Calculated properties

* Th2Ag (101) surface (space group I4/mcm), slab thickness = 6.8 Å: r²SCAN surface energy per unit area 1.26 J/m^2
* TiSi (010) surface (space group Cmmm), slab thickness = 12.3 Å: r²SCAN surface energy per unit area 1.20 J/m^2
* SiC (11-20) surface (space group R-3m), slab thickness = 7.7 Å: DFT-LDA surface energy per unit area 2.79 J/m^2 [expt.: SiC (phase not stated): mean surface energy = 2.8 J/m² (ceramic)]
* W2Mo3 (space group C2/m), (100) surface, 10.5 Å film: PET-OMat-S (machine-learned potential) surface energy per unit area 3.19 J/m^2
* ordered In0.2Ga0.6Al0.2P (11-20) surface (space group R3m), slab thickness = 7.8 Å: GGA-PBEsol surface energy per unit area 0.80 J/m^2
* ordered Cd0.5Zn0.5O (11-20) surface (space group R3m), slab thickness = 3.4 Å: GGA-PBE surface energy per unit area 0.52 J/m^2
* FeNiS4 (space group P2/m), (110) surface, 8.1 Å film: MACE-MPA-0 (machine-learned potential) surface energy per unit area 0.35 J/m^2
* AuAg (11-20) surface (space group R-3m), slab thickness = 8.8 Å: GGA-PBEsol (remark: doubtful: it includes the strain energy of another functional's geometry) surface energy per unit area 1.19 J/m^2
* ordered AlP0.5As0.5 (11-20) surface (space group R3m), slab thickness = 4.0 Å: SCAN (remark: doubtful: it includes the strain energy of another functional's geometry) surface energy per unit area 0.76 J/m^2
* TiVC2 (10-10) surface (space group R-3m), slab thickness = 4.3 Å: DFT-LDA (remark: doubtful: it includes the strain energy of another functional's geometry) surface energy per unit area 4.51 J/m^2
* Pd (111) surface (space group Fm-3m), slab thickness = 17.9 Å: GGA-PBE surface energy per unit area 1.32 J/m^2 [expt.: Pd (fcc, Fm-3m): mean surface energy = 2.1 J/m²]
* NaMnP (100) surface (space group P4/nmm), slab thickness = 11.1 Å: GGA-PBE (remark: doubtful: it includes the strain energy of another functional's geometry) surface energy per unit area 0.95 J/m^2
* Mo3WSi8 (space group Immm), (010) surface, 3.9 Å film: PET-MAD-S 1.6 (machine-learned potential) surface energy per unit area 2.08 J/m^2
* HfTaC2 (11-20) surface (space group R-3m), slab thickness = 6.4 Å: GGA-PBE surface energy per unit area 3.41 J/m^2
* ordered PbS0.5Se0.25Te0.25 (11-20) surface (space group R3m), slab thickness = 8.8 Å: r²SCAN (remark: doubtful: it includes the strain energy of another functional's geometry) surface energy per unit area 0.27 J/m^2
* HfLiGa (space group P-6m2), (11-20) surface, 4.4 Å film: GGA-PBE surface energy per unit area 1.16 J/m^2
* MgSiO3 (001) surface (space group C2/m), slab thickness = 11.1 Å: PBE+D3(BJ) (remark: doubtful: it includes the strain energy of another functional's geometry) surface energy per unit area 1.79 J/m^2
* ordered Sn0.5Si0.5O2 (010) surface (space group Cmmm), slab thickness = 16.3 Å: rigid-ion Morse (force field) surface energy per unit area 1.97 J/m^2
* ilmenite-type ZnSnO3 (0001) surface (space group R-3), slab thickness = 14.3 Å: GGA-PBEsol (remark: doubtful: it includes the strain energy of another functional's geometry) surface energy per unit area 0.49 J/m^2
* PbSi2Ge3 (space group P3m1), (11-20) surface, 8.3 Å film: GGA-PBE surface energy per unit area 0.71 J/m^2
* Ta2O5 (010) surface (space group Pmmn), slab thickness = 13.0 Å: GGA-PBEsol surface energy per unit area 0.75 J/m^2
* dhcp Al (0001) surface, slab thickness = 16.6 Å: GGA-PBE surface energy per unit area 0.82 J/m^2 [expt.: Al (Fm-3m): mean surface energy = 1.14 J/m² (in ultra high vacuum or helium)]
* ordered Ti0.5Zr0.5N (110) surface (space group P4/mmm), slab thickness = 4.4 Å: r²SCAN surface energy per unit area 1.48 J/m^2
* Si2CGe (010) surface (space group Cm), slab thickness = 8.6 Å: PET-OMAD-S (machine-learned potential) surface energy per unit area 1.15 J/m^2